Calculated properties

Compound  System  Functional  Remark  Result
gas-phase reaction Cu(OAc) → Cu + OAc  -  a collision-limit estimate on CCSD(T)//PBE0-D3(BJ)  not checked against measurements; the program warned about an electronic state  log10 of the upper-bound first-order rate constant (s⁻¹) in the high-pressure limit at 200 °C -23.1; log10 of the upper-bound first-order rate constant (s⁻¹) in the high-pressure limit at 300 °C -16.3; log10 of the upper-bound first-order rate constant (s⁻¹) in the high-pressure limit at 400 °C -11.4
hydroxylated (101) face of α-cristobalite SiO₂ with 4.9 OH nm⁻² present as single silanols  gain peak (mostly the antisymmetric C-H stretch of CH3 bonded to O) in the infrared difference spectrum (after less before, reacting groups only, field normal to the surface, 20 cm-1 line width) of the step O-H* + Hf(MeCp)2Me(OMe) → O-Hf(MeCp)Me(OMe)* + MeCpH, cell covering 1.6 square nanometres  r2SCAN+rVV10  such values missed their lab check in r2SCAN+rVV10; the product may have lower forms  ν̃_harm 3062 cm-1